First-principles data

When tetragonal perovskite cesium strontium chloride(1 0 0) surface (15.5 Å thick) is calculated with HSE06, the ⟨d_NN⟩ is 2.972 Å, the film thickness t from the outermost nuclear positions is 14.66 Å and the minimum atomic pair distance r_min is 2.750 Å.